Calculated properties

Task: estimate the r2SCAN meta-GGA result for Mg2ZrCu(116) surface in I4/mmm, #139.
Answer: work function 3.66 eV

Q: What does r2SCAN+rVV10 give for Hf4ZnN2(023) surface in Cmcm, #63?
A: The work function is 3.61 eV.

Q: What does r2SCAN meta-GGA give for the (112) surface of Zr5Al3 in I4/mcm?
A: The work function is 3.85 eV.
In experiments on Zr5Al3 (phase not stated), the work function is 3 eV (1550 K, approximate).

Q: What does r2SCAN meta-GGA give for tetragonal tungsten disilicide(101) surface in I4/mmm, #139?
A: The work function is 5.12 eV.
In experiments on WSi2 (I4/mmm), the work function is 4.7 eV (approximate mid-value of reported values).

Q: What does r2SCAN meta-GGA give for Hf2NiGa3(11-20) surface in R-3m, #166?
A: The work function is 4.33 eV.

Task: estimate the r2SCAN+rVV10 result for the (01-15) surface of beta-MoB2 in R-3m.
Answer: work function 4.52 eV

Q: What does r2SCAN meta-GGA give for Ti3CN2(105) surface in Immm, #71?
A: The work function is 2.91 eV.

Q: What does r2SCAN+rVV10 give for the (01-15) surface of Sb8S3 in R-3m?
A: The work function is 4.46 eV.

Task: estimate the r2SCAN meta-GGA result for FeNiAl5(010) surface in Cmcm, #63 (no spin).
Answer: work function 4.38 eV

Q: What does r2SCAN meta-GGA give for CaPd2Si(101) surface in Pnma, #62?
A: The work function is 2.91 eV.

Task: estimate the r2SCAN meta-GGA result for BaMg4Ag(001) surface in Pmma, #51.
Answer: work function 2.25 eV

Q: What does r2SCAN meta-GGA give for BaW2O6(100) surface in Cmcm, #63?
A: The work function is 3.54 eV.

Q: What does r2SCAN meta-GGA give for Fe5Co4Ge(010) surface in C2/m, #12?
A: The work function is 4.80 eV.

Q: What does r2SCAN meta-GGA give for MoGeAs(001) surface in C2/m, #12?
A: The work function is 4.99 eV.

Q: What does r2SCAN meta-GGA give for CaMg2NiGe3(001) surface in C2/m, #12 (no spin)?
A: The work function is 3.20 eV.

Q: What does r2SCAN meta-GGA give for SrPtSi(11-22) surface in P-6m2, #187?
A: The work function is 3.36 eV.

Task: estimate the r2SCAN meta-GGA result for Zr2Zn(107) surface in I4/mmm, #139.
Answer: work function 3.73 eV

Q: What does r2SCAN meta-GGA give for the (111) surface of Hf2Ni in I4/mcm (no spin)?
A: The work function is 3.81 eV.

Task: estimate the r2SCAN meta-GGA result for Mo9Se11(10-11) surface in P63/m, #176.
Answer: work function 5.51 eV

Q: What does r2SCAN meta-GGA give for LaMg2Bi2(0001) surface in P-3m1, #164?
A: The work function is 3.01 eV.

Task: estimate the r2SCAN meta-GGA result for the (211) surface of Au3Cd in Pm-3m.
Answer: work function 4.67 eV

Q: What does r2SCAN meta-GGA give for FeB-type titanium monoboride(210) surface?
A: The work function is 4.21 eV.

Task: estimate the r2SCAN meta-GGA result for the (111) surface of PtAg3 in Pm-3m.
Answer: work function 4.68 eV

Task: estimate the r2SCAN meta-GGA result for D8m pentamolybdenum trisilicide(210) surface.
Answer: work function 4.51 eV

Q: What does r2SCAN meta-GGA give for the (013) surface of Sr3Ga8 in Immm?
A: The work function is 2.99 eV.

Q: What does r2SCAN meta-GGA give for Nb3W(210) surface in Fm-3m, #225?
A: The work function is 3.98 eV.

Q: What does r2SCAN meta-GGA give for YHf3N4(201) surface in Cmmm, #65?
A: The work function is 1.77 eV.

Q: What does r2SCAN+rVV10 give for Ge2Te3(0001) surface in P-31m, #162?
A: The work function is 5.06 eV.

Q: What does r2SCAN meta-GGA give for the (001) surface of Pd2Ag2Al in I4/mmm?
A: The work function is 4.11 eV.

Task: estimate the DFT (PBEsol) result for rock salt titanium monoxide(100) surface.
Answer: work function 2.02 eV
In experiments on TiO (phase not stated), the work function is 4.7 eV (photoemission spectroscopy).

Q: What does r2SCAN meta-GGA give for the (150) surface of Sc2Cu5Ga3 in Cmc21?
A: The work function is 4.06 eV.

Task: estimate the r2SCAN+rVV10 result for HoZnIn5(111) surface in P4/mmm, #123.
Answer: work function 3.95 eV